Simulation summary

Task: estimate the phonons at Γ and the response to a field (r²SCAN) result for rhombohedral Cd₅Te₄S (R3m).
Answer: AMSET input static dielectric constant ε_0 11.0 and effective energy of the polar optical phonons 22 meV

Task: estimate the phonons at Γ and the response to a field (r²SCAN+rVV10) result for orthorhombic CoPSe (cobalt phosphoselenide) (Pbca) (temperature: 600, carriers: holes, doping: 19).
Answer: AMSET input static dielectric constant ε_0 22.4 and effective energy of the polar optical phonons 49 meV

Task: estimate the phonons at Γ and the response to a field (r²SCAN+rVV10) result for Ba3Sn2 (P43212).
Answer: AMSET input static dielectric constant ε_0 27.2 and effective energy of the polar optical phonons 12 meV

Task: estimate the phonons at Γ and the response to a field (r²SCAN+rVV10) result for trigonal Cd₃Te₂S (P3m1).
Answer: AMSET input static dielectric constant ε_0 10.6 and effective energy of the polar optical phonons 25 meV

Q: What does phonons at Γ and the response to a field (r²SCAN+rVV10) give for cerussite (PbCO3) (Pnma)?
A: The AMSET input static dielectric constant ε_0 is 23.6 and the effective energy of the polar optical phonons is 35 meV.

Task: estimate the phonons at Γ and the response to a field (r²SCAN+rVV10) result for monoclinic bismuth gallium sulfide (BiGaS₃) (P2₁/m).
Answer: AMSET input static dielectric constant ε_0 17.0 and effective energy of the polar optical phonons 30 meV

Q: What does phonons at Γ and the response to a field (r²SCAN+rVV10) give for ZrGeTe4 (Cmc21) (temperature: 600, bands: hse06, carriers: electrons, doping: 19)?
A: The AMSET input static dielectric constant ε_0 is 16.7 and the effective energy of the polar optical phonons is 15 meV.

Q: What does phonons at Γ and the response to a field (r²SCAN+rVV10) give for Cd4Te2SeS (I-42m)?
A: The AMSET input static dielectric constant ε_0 is 10.3 and the effective energy of the polar optical phonons is 25 meV.

Task: estimate the phonons at Γ and the response to a field (r²SCAN+rVV10) result for tetragonal bismuth aluminum selenide (BiAl₂Se₄) (P4/nnc).
Answer: AMSET input static dielectric constant ε_0 14.4 and effective energy of the polar optical phonons 23 meV

Q: What does phonons at Γ and the response to a field (r²SCAN) give for rhombohedral Mg₅SeS₄ (R3̄m) (temperature: 900, bands: hse06, carriers: electrons, doping: 19)?
A: The AMSET input static dielectric constant ε_0 is 15.1 and the effective energy of the polar optical phonons is 48 meV.

Q: What does phonons at Γ and the response to a field (r²SCAN+rVV10) give for rhombohedral barium mercury oxide (BaHgO₂) (R3̄m) (temperature: 300, bands: hse06, carriers: electrons, doping: 19)?
A: The AMSET input static dielectric constant ε_0 is 7.7 and the effective energy of the polar optical phonons is 32 meV.

Q: What does phonons at Γ and the response to a field (r²SCAN) give for orthorhombic zinc tin nitride (Pna2₁)?
A: The AMSET input static dielectric constant ε_0 is 12.6 and the effective energy of the polar optical phonons is 73 meV.

Task: estimate the phonons at Γ and the response to a field (r²SCAN+rVV10) result for rhombohedral Bi₂Te₂Se (R3̄m) (temperature: 600, bands: hse06, carriers: holes, doping: 19).
Answer: AMSET input static dielectric constant ε_0 60.2 and effective energy of the polar optical phonons 18 meV

Q: What does phonons at Γ and the response to a field (r²SCAN+rVV10) give for monoclinic magnesium beryllium telluride (MgBe₂Te₃) (Cc)?
A: The AMSET input static dielectric constant ε_0 is 8.2 and the effective energy of the polar optical phonons is 45 meV.

Task: estimate the phonons at Γ and the response to a field (r²SCAN) result for wurtzite-derived Zn₃MoN₄.
Answer: AMSET input static dielectric constant ε_0 14.0 and effective energy of the polar optical phonons 66 meV

Task: estimate the phonons at Γ and the response to a field (r²SCAN+rVV10) result for orthorhombic Zn₄SeS₃ (Pmm2) (temperature: 600, bands: hse06, carriers: holes, doping: 19).
Answer: AMSET input static dielectric constant ε_0 8.7 and effective energy of the polar optical phonons 40 meV

Q: What does phonons at Γ and the response to a field (r²SCAN) give for Ba3Co(CN)3 (P63/m)?
A: The AMSET input static dielectric constant ε_0 is 13.9 and the effective energy of the polar optical phonons is 31 meV.

Q: What does phonons at Γ and the response to a field (r²SCAN+rVV10) give for rhombohedral SnP₂S₆ (R3)?
A: The AMSET input static dielectric constant ε_0 is 10.0 and the effective energy of the polar optical phonons is 28 meV.

Task: estimate the phonons at Γ and the response to a field (r²SCAN+rVV10) result for half-Heusler YNiSb (temperature: 600, carriers: electrons, doping: 19).
Answer: AMSET input static dielectric constant ε_0 19.5 and effective energy of the polar optical phonons 26 meV

Task: estimate the phonons at Γ and the response to a field (r²SCAN+rVV10) result for cubic BaPo (barium polonide) (Fm3̄m).
Answer: AMSET input static dielectric constant ε_0 11.7 and effective energy of the polar optical phonons 15 meV

Task: estimate the phonons at Γ and the response to a field (r²SCAN+rVV10) result for wurtzite ZnS (P63mc).
Answer: AMSET input static dielectric constant ε_0 8.3 and effective energy of the polar optical phonons 43 meV

Task: estimate the phonons at Γ and the response to a field (r²SCAN+rVV10) result for orthorhombic bismuth scandium sulfide (BiScS₃) (Pnma) (temperature: 600, bands: hse06, carriers: holes, doping: 19).
Answer: AMSET input static dielectric constant ε_0 25.9 and effective energy of the polar optical phonons 30 meV

Task: estimate the phonons at Γ and the response to a field (r²SCAN+rVV10) result for NbI2Br2 (Immm) (temperature: 900, carriers: holes, doping: 19).
Answer: AMSET input static dielectric constant ε_0 8.7 and effective energy of the polar optical phonons 20 meV

Task: estimate the phonons at Γ and the response to a field (r²SCAN+rVV10) result for CuCd2AlTe4 (I-42m).
Answer: AMSET input static dielectric constant ε_0 10.5 and effective energy of the polar optical phonons 21 meV

Q: What does phonons at Γ and the response to a field (r²SCAN+rVV10) give for tetragonal copper cadmium gallium telluride (CuCd₂GaTe₄) (I4̄2m)?
A: The AMSET input static dielectric constant ε_0 is 12.1 and the effective energy of the polar optical phonons is 20 meV.

Task: estimate the phonons at Γ and the response to a field (r²SCAN) result for tetragonal Be₂SnGeP₄ (I4̄).
Answer: AMSET input static dielectric constant ε_0 11.3 and effective energy of the polar optical phonons 42 meV

Q: What does phonons at Γ and the response to a field (r²SCAN+rVV10) give for monoclinic AgIn₂AsTe₂ (Cc) (temperature: 600, bands: hse06, carriers: electrons, doping: 19)?
A: The AMSET input static dielectric constant ε_0 is 14.4 and the effective energy of the polar optical phonons is 19 meV.

Q: What does phonons at Γ and the response to a field (r²SCAN+rVV10) give for petzite Ag₃AuTe₂?
A: The AMSET input static dielectric constant ε_0 is 25.6 and the effective energy of the polar optical phonons is 10 meV.

Q: What does phonons at Γ and the response to a field (r²SCAN+rVV10) give for PbSnO3 (R-3)?
A: The AMSET input static dielectric constant ε_0 is 10.6 and the effective energy of the polar optical phonons is 54 meV.

Task: estimate the phonons at Γ and the response to a field (r²SCAN+rVV10) result for monoclinic GaSbS₄ (P2/m).
Answer: AMSET input static dielectric constant ε_0 15.9 and effective energy of the polar optical phonons 38 meV

Task: estimate the phonons at Γ and the response to a field (r²SCAN+rVV10) result for monoclinic barium copper chloride (BaCuCl₃) (P2₁/c).
Answer: AMSET input static dielectric constant ε_0 8.5 and effective energy of the polar optical phonons 19 meV

Task: estimate the phonons at Γ and the response to a field (r²SCAN) result for orthorhombic silver zinc gallium sulfide (AgZnGaS₃) (C222) (temperature: 300, bands: hse06, carriers: holes, doping: 19).
Answer: AMSET input static dielectric constant ε_0 9.1 and effective energy of the polar optical phonons 39 meV